Calculated properties

At the DFT (r2SCAN) level, C on the N site (C_{N}) (site 6 of 6) in trigonal indium aluminum nitride In2AlN3 [#156] (1 of 18 replaced) (remark: doubtful) shows a substitution energy of 3.67 eV.
At the PBE+D3(BJ) level, a nanosheet of rhombohedral Ni2STe [#160] (1 ML) shows a mean distance to the nearest neighbour of 2.314 Å, a height between the outermost atoms of 3.422 Å and a lattice constant a of 3.553 Å.
At the DFT (PBEsol) level, the (001) surface plane of α-TeO2 [#92] (film thickness 7.4 Å) shows an electron affinity of 2.90 eV.
At the SevenNet-l3i5 (machine-learned potential) level, orthorhombic titanium molybdenum phosphide TiMoP2 [#44] shows a shear modulus (Hill average) of 71.68 GPa, a Young's modulus (Hill average) of 187.8 GPa, a Poisson's ratio (Hill average) of 0.310, a longitudinal speed of sound in a polycrystal of 6.735 km/s, a transverse speed of sound in a polycrystal of 3.532 km/s and an elastic Debye temperature of 478.3 K.
At the DFT (r2SCAN) level, TaNbN [P31m] shows an energy of formation of -1.07 eV per atom.
According to DFT (PBE), tetragonal copper oxide CuO [#131] has a lattice constant a of 2.948 Å and a lattice constant c of 5.160 Å.
According to DFT (PBE), the (11-20) surface plane of rhombohedral ZnSiSb2 [#160] (film thickness 4.3 Å) has an electron affinity of 4.35 eV.
At the DFT (PBEsol) level, the (100) surface plane of monoclinic intermetallic TaW2Mo2 [#12] (film thickness 6.5 Å) shows a work function of 4.39 eV.
At the DFT (PBEsol) level, the (100) surface plane of monoclinic intermetallic Ti2Mo3 [#12] (film thickness 19.0 Å) shows a density of states within about 0.2 eV of the Fermi level of 1.062 states/eV per atom.
According to DFT (r2SCAN), Mn on the Cr site (Mn_{Cr}) in magnesiochromite (MgCr2O4) (x_Mn = 25%) (remark: not the ground state) has a net spin moment of the cell of 13 μB and a largest spin moment on one atom of 3.757 μB.
At the MACE-MPA-0 (machine-learned potential) level, the (100) surface plane of orthorhombic tantalum tungsten nitride TaWN2 [#44] (film thickness 4.4 Å) shows a surface energy of 2.24 J/m².
At the DFT (PBEsol) level, the (110) surface plane of tetragonal cadmium tin sulfide CdSnS2 [#123] (film thickness 11.1 Å) shows a work function of 4.17 eV.
According to PET-OMAD-S (machine-learned potential), tetragonal intermetallic Na2Au [#140] has an energy of formation of -0.21 eV per atom.
According to DFT (PBE), the (110) surface plane of tetragonal yttrium scandium indium nitride Y2Sc2InN5 [#139] (film thickness 9.5 Å) has a surface energy of 0.85 J/m².
According to PET-OMAD-S (machine-learned potential), In on the Sn site (In_{Sn}) in trigonal SnGe6C [#156] (1 of 4 replaced) has a substitution energy of -0.02 eV.
According to BLYP, the (001) surface plane of orthorhombic intermetallic Ir2Co3 [#71] (film thickness 19.4 Å) has a density of states within about 0.2 eV of the Fermi level of 1.411 states/eV per atom, a spin polarisation near the Fermi level of -27.79 % and a largest spin moment on one atom of 1.672 μB.
According to DFT (PBE), trigonal cadmium zinc oxide CdZn2O3 [#156] has an energy of formation of -1.25 eV per atom.
At the MACE-MPA-0 (machine-learned potential) level, a neutral vacancy on the P sublattice (V_{P}) in rhombohedral AlGaNP [#160] (28-atom simulation cell, with respect to the elemental phases) shows a defect formation energy of 1.89 eV.
According to hybrid DFT (HSE06), Ge2Sc2Te5 [Cm] has a theoretical band gap of 1.34 eV.
According to DFT (PBE), Hf2VC3 [P2/m] has a density of states within about 0.4 eV of the Fermi level of 0.348 states/eV per atom.
At the SevenNet-0 (machine-learned potential) level, monoclinic W3MoS5TeSe2 [#6] (remark: doubtful: it includes the strain energy of another functional's geometry) shows an energy of mixing from W3MoS5Se3 and W3MoS5Te3 in the Pm structure of 2.771 meV/atom.
According to DFT (PBE), the (110) surface plane of tetragonal CoNiGeSi [#99] (film thickness 6.6 Å) has a density of states within about 0.2 eV of the Fermi level of 0.662 states/eV per atom.
According to PBEsol+D3(BJ), the (100) surface plane of tetragonal intermetallic Ca2Au2Pb [#127] (film thickness 11.7 Å) (remark: doubtful) has a density of states within about 0.2 eV of the Fermi level of 0.487 states/eV per atom.
At the DFT (PBEsol) level, L12 AlCu3 shows a density of states within about 0.2 eV of the Fermi level of 0.303 states/eV per atom and a mean Fermi velocity of 10.51 10⁵ m/s.
At the DFT (PBE) level, a slab model of the (001) surface of intermetallic Ag2CuAl2 (film thickness ca. 9 Å, Miller indices {110} in the underlying tetragonal lattice, Pt substitution at the outermost Ag positions) shows a mean distance to the nearest neighbour of 2.511 Å, a height between the outermost atoms of 7.197 Å and a distance from a replaced site to the nearest atom of the rest of the film of 2.388 Å.
According to LAK, triclinic Ca8P2SbAsI4 [#2] (remark: doubtful: it includes the strain energy of another functional's geometry) has an energy of formation of -1.56 eV per atom.
At the DFT (PBE) level, cubic barium zirconium titanium oxide Ba2ZrTiO6 [#225] shows an energy of formation of -3.22 eV per atom.
According to DFT (PBEsol), hexagonal titanium chromium molybdenum nitride Ti3CrMo2N6 [#174] has a net moment of 0.04 μB per atom.
According to optB86b-vdW, a nanosheet of rhombohedral NbSTe [#160] (2-layer-thick film) has a density of states within about 0.2 eV of the Fermi level of 1.052 states/eV per atom.
At the r2SCAN+rVV10 level, rhombohedral yttrium oxide Y2O3 [#167] shows a theoretical band gap of 4.96 eV. Experimentally, Y2O3 (Ia-3) has a band gap of 5.6 eV (approximate value).
According to DFT (r2SCAN), the (11-20) surface of wurtzite SiGe [P63mc] (9.9 Å film, hydrogen-capped) has a distance between the film's outermost nuclei other than H of 7.752 Å and a shortest distance between two atoms other than H of 2.382 Å.
At the DFT (r2SCAN) level, Ge substituting for Si in Y5Si3 [P63/mcm] (1 in 12) (remark: doubtful: it includes the strain energy of another functional's geometry) shows a substitution energy of -0.38 eV.